Simulation summary

- single gas-phase pair of neutral Sb and Bi atoms, lowest electronic state identified: scalar-relativistic r2SCAN HOMO eigenvalue at an interatomic distance of 0.4 Å -5.27 eV, HOMO eigenvalue at an interatomic distance of 0.45 Å -4.54 eV, HOMO eigenvalue at an interatomic distance of 0.5 Å -4.17 eV, HOMO eigenvalue at an interatomic distance of 0.6 Å -3.80 eV, HOMO eigenvalue at an interatomic distance of 0.7 Å -1.70 eV, HOMO eigenvalue at an interatomic distance of 0.8 Å -2.45 eV
- bare ruthenium(0001), reaction HfCp(NMe2)3 → C11H22HfN3* + H* (by C-H scission; HfCp(NMe2)3 = (cyclopentadienyl)tris(dimethylamido)hafnium) at a full inhibitor layer of ethanethiol (bound by EtSH → C2H5S* + ½ H2; 6.3 per nm²), less one molecule per cell,, 1.57 nm² of surface per supercell: optB88-vdW//r2SCAN+rVV10 (remark: not checked against measurements; other bonds change too; the inhibitors move aside, over an unknown barrier) ΔE, separated reactants → adsorbed products 0.51 eV
- amorphous InGaZnO4, O atom (bonded to 2 In, 1 Ga and 1 Zn at 1.87 to 2.24 Å), defect-free, quenched sample 2: r2SCAN with semicore states (remark: such values missed their lab check; a learned potential made the glass) electric quadrupole coupling constant C_Q of the O-17 nucleus 2.21 MHz
- CH3F adsorbed on Ni-terminated δ-Ni2Si(100) (axes b < a < c): rev-vdW-DF2 (remark: this method missed its lab check on binding energies) Gibbs adsorption energy within the harmonic approximation at 200 °C and 10 Pa 0.68 eV, Gibbs adsorption energy within the harmonic approximation at 300 °C and 10 Pa 0.88 eV, Gibbs adsorption energy within the harmonic approximation at 400 °C and 10 Pa 1.08 eV
- lone Mo adatom on the Pt-alloyed Cu(100) surface, with Pt in 25% of top-layer sites: r2SCAN+rVV10 (remark: this method missed its lab check on metal adatoms; functionals disagree on its spin; the added element's arrangement is assumed) atomic adsorption energy with respect to the isolated atom (negative means binding) -3.015 eV
- free-standing ZrO$_{2}$ slab (parent phase: polar orthorhombic Pca21, orientation: (011), cation layers: 8), polar axis c, with 1 × (O added as a peroxide) on each face per 38 Å² cell, faces named by its polarization as cut: r2SCAN+rVV10 (remark: not checked against measurements; the film left that phase as it relaxed, and what it became depends on the search) vertical distance from cation layer 1 to cation layer 2, counted from the surface with positive bound charge 1.157 angstrom, vertical distance from cation layer 2 to cation layer 3, counted from the surface with positive bound charge 2.502 angstrom, vertical distance from cation layer 3 to cation layer 4, counted from the surface with positive bound charge 1.285 angstrom, vertical distance from cation layer 4 to cation layer 5, counted from the surface with positive bound charge 2.403 angstrom, vertical distance from cation layer 5 to cation layer 6, counted from the surface with positive bound charge 1.284 angstrom, vertical distance from cation layer 6 to cation layer 7, counted from the surface with positive bound charge 2.502 angstrom
- amorphous ternary oxide containing indium and gallium in a mole ratio of 1 to 1, O atom (of those within 4 Å) whose 1s level changes most at an O vacancy (charge +2): LAK with a full core hole on r2SCAN geometries (remark: such values missed their lab check; a learned potential made the glass; some sites include a lasting rearrangement of the glass) average shift in the center of gravity of the O K-edge absorption spectrum relative to the same atom without the defect (16 sites) -0.02 eV, lowest value over 16 sites of the oxygen K-edge X-ray absorption centroid shift, referenced to the same atom without the defect -0.57 eV, maximum signed shift among 16 sites of the O K-edge NEXAFS centroid from that of the same atom in the defect-free cell 0.59 eV, 1σ(ΔE$_{centroid}$) for O K-edge absorption over 16 sites 0.32 eV, average shift in the center of gravity of the O K-edge absorption relative to the same atom without the defect (4 sites with 2 In and 1 Ga nearest neighbors) 0.01 eV, average shift in the center of gravity of the O K-edge absorption relative to the same atom without the defect (6 sites with 1 In and 2 Ga nearest neighbors) 0.11 eV
- amorphous In-Ga-Zn oxide (In:Ga:Zn = 1:3:2), O atom (bonded to 1 In, 2 Ga and 1 Zn; 2.87 Å from the defect) at an O vacancy (charge +2; the missing O was bonded to 1 In, 1 Ga and 1 Zn; nearest metals In at 2.4 Å, Zn at 2.4 Å, Ga at 3.2 Å, Ga at 3.3 Å and In at 3.4 Å): r2SCAN meta-GGA (remark: not checked against measurements; a learned potential made the glass; includes a lasting rearrangement of the glass; without the cell's charged background, about 0.2 eV higher per unit of positive charge; with the core hole its sign may differ) O 1s XPS binding energy shift (initial-state approximation) referenced to the mean of all O sites in the defect-free film 0.03 eV, initial-state ΔBE(O 1s) vs. the same atom without the defect 0.07 eV
- non-crystalline SiO$_{2}$ with 4.1 surface OH groups per square nanometer, reaction [C4H9O3P]H* + Ru(EtCp)(dmpd) → [C4H9O3P]Ru(EtCp)* + Hdmpd (Ru(EtCp)(dmpd) = (2,4-dimethylpentadienyl)(ethylcyclopentadienyl)ruthenium) at a full inhibitor layer of butylphosphonic acid (bound by BuPO3H2 + OH* → PC4H10O3* + H2O; 3.4 per nm²), 1.45 nm² of surface per supercell: r2SCAN+rVV10 (remark: not checked against measurements; one patch of a glass that a learned potential made; the separated products may be too high; the slab has a lower form) ΔE, separated reactants → separated products 1.14 eV
- diamond cubic Si (Fd-3m, #227), Au$_{\mathrm{Si}}$-B$_{\mathrm{Si}}$ associate, charge +1, spin 1/2, about C3v symmetry, nucleus: Si with 4 Si at 2.35 to 2.39 Å, 3.61 Å from the atom with the most spin, mean of 3 alike: DD-PBE0 on HSE06 geometries (remark: sensitive to the k-mesh) Voronoi spin population of the atom 0.043 electrons
- reaction Ir(EtCp)* → Ir* + (EtCp)* on Ir(111): optB88-vdW//rev-vdW-DF2 (remark: the same calculation in rev-vdW-DF2 missed its lab check; the saddle has no imaginary mode on a rigid slab; DFT didn't follow the whole path) reaction barrier measured from the adsorbed reactant 1.87 eV
- unimolecular decomposition GeI$_{4}$⁻ → I⁻ + GeI$_{3}$ in vacuum: ωB97M-V//ωB97X-D3(BJ) (remark: not checked against measurements) D(0 K) 1.94 eV
- one bromine atom incorporated on the niobium sublattice of NbSi$_{2}$ at 0.7 Å below the silicon-terminated (10-12) face, relaxed Br position: off-site: r2SCAN+rVV10 on rescaled rev-vdW-DF2 geometries (remark: the same calculation in rev-vdW-DF2 missed its lab check on pure metals; a host atom moved far off its site) formation energy of substitutional Br on the Nb site relative to HBr(g) − 1/2 H$_{2}$(g) and Nb(s) 0.81 eV
- B-doped Si$_{3}$Ge (P-4m2, 0.694% of Si sites substituted, 2.5×10²⁰ cm⁻³), ordered alloy, periodic array of neutral dopants, site beside 4 Si, at the undoped r2SCAN lattice, site symmetry -42m, no spin-orbit coupling: LAK on r2SCAN geometries (remark: the same calculation in HSE06 missed its lab check; another form is close in energy, and other methods may prefer it) optical effective mass of the valence-band holes 0.333 m_e, bare plasma energy 1.02 eV
- polar orthorhombic HfO$_{2}$ (space group 29) with cation-site Sr at 3.12% and compensating O vacancies on 1.56% of the O sublattice, (001) film, in-plane biaxial strain +1%, a single quasi-random Hf$_{31}$SrO$_{63}$ configuration: r2SCAN+rVV10 effective coordination number of strontium 6.3, mean bond distance of Sr to its bonded neighbours 2.445 angstrom, effective coordination number of hafnium 6.6, mean bond distance of Hf to its bonded neighbours 2.135 angstrom, effective coordination number of oxygen 3.3, mean bond distance of O to its bonded neighbours 2.136 angstrom
- aqueous conversion of [Ti(C2H5NO2)(OH)3(H2O)2]⁺ (distorted octahedral, singlet, ligand bound by 1 carboxyl O, protonated at amine N) to [Ti(C2H4NO2)(OH)2(H2O)2]⁺ (octahedral, singlet, ligand bound by 1 amine N and 1 carboxyl O), balanced by liquid water; ligand, in any protonation state: glycinate: ωB97M-V/SMD//B3LYP-D4 with no outer waters (remark: not checked against measurements) standard Gibbs energy change at 25 °C 3.7 kJ/mol
- c-In$_{2}$O$_{3}$, S$_{\mathrm{O}}$ center, total magnetic moment 0 μB for q = +2 and 1 μB for q = +1: r2SCAN + one-dimensional multiphonon theory with HSE06 coupling (remark: one charge is never the lowest (negative U); the host also self-traps holes; the repulsion is overstated; such values missed their lab check badly, and real capture can be far faster) hole capture cross section by direct multiphonon emission at 300 K for the defect in charge state +1 3.5e-23 cm²
- gaseous AlBr3(PMe3)⁻, doublet, anion of: tribromo(trimethylphosphine)aluminium: ωB97X-D3(BJ) Al–Br distance (center to ligand) 2.489 angstrom, Al–P separation 2.459 angstrom, Br–Al–Br angle 119 deg, angle subtended at Al by Br and P 84 deg
- an isolated pair of neutral Si and Ca atoms, lowest electronic state found, classical scattering by the repulsive part of the potential, by centre-of-mass energy: scalar-relativistic ωB97M-V (remark: not checked against measurements) transport cross section at 100 eV 3.35 Å², transport cross section at 300 eV 1.85 Å², transport cross section at 1000 eV 0.792 Å², transport cross section at 3000 eV 0.344 Å²
- hexagonal ZrRuAs, r2SCAN-relaxed structure: PBEsol + Boltzmann transport with a constant mean free path (remark: the same calculation in r2SCAN missed its lab check; so anisotropic that a polycrystal's value can lie far from the mean) Hall carrier concentration n$_{H}$ at 295 K (from the magnitude of the mean R$_{H}$) 0.849 ×10²² cm⁻³, Hall mobility per nm of mean free path at 295 K 4.59 cm2/V·s
- interstitial Mg atom in organosilicate glass (SiCOH) with a single methyl group per Si, charge +2 e, most stable site in each amorphous cell, cell-averaged: r2SCAN meta-GGA (remark: the glass is a bond-switching model) atoms-in-molecules (AIM) charge on Mg 1.78 e, total magnetisation 0 μ_B
- wurtzite GaN alloyed with Gd at 50% of the cation sites, cell and ions relaxed to zero stress, one Ga$_{24}$Gd$_{24}$N$_{48}$ SQS cell, single ferroelectric domain: r2SCAN+rVV10 (remark: this method missed its lab check) clamped-film piezoelectric coefficient d33,f along c 12.87 pm/V
- amorphous indium gallium zinc oxide with an atomic ratio of In:Ga:Zn = 3:1:2, Zn atom (bonded to 4 O; 3.55 Å from the defect) at interstitial H (charge -1; as H on metal; nearest metals Ga at 1.6 Å, Zn at 2.1 Å, In at 3.1 Å, Zn at 3.2 Å and In at 3.3 Å): r2SCAN meta-GGA (remark: not checked against measurements; a learned potential made the glass; usually not the lowest form at this charge; includes a lasting rearrangement of the glass; without the cell's charged background, about 0.2 eV higher per unit of positive charge; with the core hole its sign may differ) Zn 1s XPS binding energy shift (initial-state approximation) referenced to the mean of all Zn sites in the defect-free film -0.23 eV, initial-state ΔBE(Zn 1s) vs. the same atom without the defect -0.03 eV
- cubic BAs (F-43m, #216), Fe$_{\mathrm{i}}$ center, neutral charge state, spin magnetic moment 2 μ$_{B}$: PBEsol (partly with r2SCAN force constants) + T-matrix and Boltzmann transport (remark: the same calculation in r2SCAN missed its lab check; leaves out scattering by the defect's spin or reorientation; from a small supercell, whose images affect the defect strongly) lattice thermal conductivity at 300 K for a defect concentration of 1 × 10¹⁷ cm⁻³ 1220 W m-1 K-1, κ$_{L}$ at 300 K with 1 × 10¹⁸ defects/cm³ 1010 W m-1 K-1, k$_{L}$ (300 K, defect conc. 1e19 cm⁻³) 461 W m-1 K-1, lattice thermal conductivity at 300 K for a defect concentration of 1 × 10²⁰ cm⁻³ 149 W m-1 K-1, k$_{L}$ (300 K, defect conc. 1e21 cm⁻³) 61.4 W m-1 K-1
- polar orthorhombic (Pca21) HfO$_{2}$ with La on 12.5% of the cation sites and W on 6.25% of the cation sites, zero pressure, one Hf$_{26}$La$_{4}$W$_{2}$O$_{64}$ SQS: DFT-LDA (remark: not checked against measurements) B$_{H}$ 201 GPa, shear modulus (Voigt–Reuss–Hill average) 91 GPa
- a free-standing (110) film of 6 cation layers cut from tetragonal (P42/nmc) HfO2, indexed on a 3.6 × 3.6 × 5.2 Å cell, with 1 HCl taken up on each face per 26 Å² cell: LDA on r2SCAN+rVV10 geometries (remark: not checked against measurements; the film left that phase as it relaxed, and what it became depends on the search; sensitive to the arrangement of H) magnitude of the vacuum-level offset between the two faces 0.00 eV
- amorphous SiO2 between Mo(110) electrodes with 1.8 more O per nm², O atom (bonded to 1 Si at 1.60 Å and 1 Mo at 1.95 Å with an angle of 151°; 2.0 Å into the amorphous SiO2 from the electrode's outer plane) in a stack: r2SCAN ΔSCF (remark: atoms' shifts narrowly missed their lab check; one small model of the interface; the stack has a lower, rebuilt form; the oxide's binding energies are probably too high) O 1s XPS peak position in binding energy (E$_{F}$ = 0, calibrated to one measured peak) 530.46 eV
- the reaction SiN* → N* + Si* on Si-terminated tetragonal WSi2(112): r2SCAN+rVV10//rev-vdW-DF2 (remark: not checked against measurements; the surface itself rearranges) reaction energy relative to isolated adsorbed species, without coadsorbate interactions 0.00 eV
- the reaction SiI3N(CH3)2* → SiI2N(CH3)2* + I* on Si-terminated tetragonal MoSi2(112): RPBE//rev-vdW-DF2 (remark: not checked against measurements) reaction energy relative to isolated adsorbed species, without coadsorbate interactions -1.60 eV
- amorphous indium gallium zinc oxide with an atomic ratio of In:Ga:Zn = 1:1:2, O atom (bonded to 2 Ga and 1 Zn; 3.30 Å from the defect) at interstitial H (charge +1; as a hydroxyl; nearest metals In at 2.5 Å, Zn at 2.5 Å, Zn at 2.5 Å, Ga at 2.9 Å and In at 3.2 Å): LAK on r2SCAN geometries (remark: such values missed their lab check; a learned potential made the glass) electric quadrupole coupling constant C_Q of the O-17 nucleus 4.64 MHz
- F adsorbed on free-standing monolayer 1T-HfS$_{2}$: HSE06 hybrid DFT (remark: depends on the cell's size; the same atoms are lower as another defect; one charge is never the lowest in HSE06 (negative U); such values missed their lab check) (0/1+) defect level above the top of the valence band 0.61 eV, (0/1+) defect level below the bottom of the conduction band 1.58 eV, position of the +1/0 defect transition level relative to E$_{vac}$ -6.45 eV
- HfSi (Pnma, #62), Hf on Si's site paired with one Si vacancy: RPBE (remark: the same calculation in r2SCAN missed its lab check on diffusion in compounds) migration energy along a 3.21 eV, total activation enthalpy of diffusion along [100], ΔH$_{f}$ + ΔH$_{m}$, at stoichiometry and 300 °C 8.85 eV, activation energy for migration along [010] 1.76 eV, Q$_{b}$ (formation plus migration), stoichiometric composition at 300 °C 7.40 eV, E$_{m}$ along c 3.21 eV, E$_{a}$ of diffusion along [001], formation energy included, stoichiometric material at 300 °C 8.85 eV